Calculated properties

- Sn2GeS6, sheet: r2SCAN+D3(BJ) electron affinity 5.3 eV
- W2S3Se, sheet, uniaxially strained by +3% along a shortest lattice vector, transverse dimensions unchanged: DFT-LDA (remark: doubtful) electron affinity 3.9 eV
- WMoTe4, sheet, ε_biax = +2% in plane: HSE06@PBE electron affinity 3.5 eV
- tin monoxide, sheet: DFT (PBE) electron affinity 2.1 eV
- germanium monosulfide, sheet: revPBE electron affinity 3.2 eV
- TlGaSSe, sheet: PBE+D4 (remark: doubtful) electron affinity 4.4 eV
- NbWReS6, sheet: DFT (r2SCAN) electron affinity 4.5 eV
- tungsten diselenide, sheet, lattice fixed to that of WS2: DFT (PBEsol) electron affinity 3.6 eV
- GST124, sheet: DFT-LDA (remark: doubtful) electron affinity 5.0 eV
- CdNi2Br6, sheet, in-plane uniaxial ε = +2%, ⊥ shortest lattice translation, other dimensions kept constant: DFT (PBEsol) electron affinity 5.2 eV
- MgPbO2, sheet, ε_biax = +3% in plane: PBE+D3 (remark: doubtful) electron affinity 1.7 eV
- InGaSSe, sheet, +1.2% in-plane uniaxial strain perpendicular to the shortest lattice vector: DFT (PBE) (remark: doubtful) electron affinity 4.7 eV
- Bi2ScIn3Sb2Te12, sheet, ε_biax = +3% in plane: DFT (PBE) electron affinity 5.0 eV
- indium monoselenide, sheet: DFT (r2SCAN) electron affinity 4.3 eV
- WSSe, sheet: DFT (PBE) (remark: doubtful) electron affinity 4.1 eV
- GeBi2Te4, sheet, -0.5% in-plane uniaxial strain perpendicular to the shortest lattice vector: DFT (PBE) (remark: doubtful) electron affinity 4.3 eV
- NaNbCl6, sheet, -3% biaxial strain in its plane: HSE06@PBE electron affinity 4.6 eV
- Mo2S3Se, sheet: DFT (PBEsol) (remark: doubtful) electron affinity 3.9 eV
- BiNbS2Se2, sheet, ε_biax = +4.5% in plane: revPBE (remark: doubtful) electron affinity 4.9 eV
- Bi2InSbTe6, sheet: HSE06@PBE (remark: doubtful) electron affinity 4.7 eV
- SnGePCl, sheet: rev-vdW-DF2 electron affinity 4.7 eV
- WSeTe, sheet, ε_biax = +4.5% in plane: DFT (PBEsol) (remark: doubtful) electron affinity 3.9 eV
- MnBi2S4, sheet: revTPSS electron affinity 4.6 eV
- tungsten disulfide, sheet, lattice fixed to that of WSe2: DFT (r2SCAN) electron affinity 4.7 eV